ScPdGa [P6$_3$/mmc, hexagonal]
functional: hybrid DFT (HSE06)
remark: doubtful: it includes the strain energy of another functional's geometry
formation energy: -1.0 eV/atom

Ti2WMn3 [P4/mmm]
functional: DFT (PBEsol)
formation energy: -0.3 eV/atom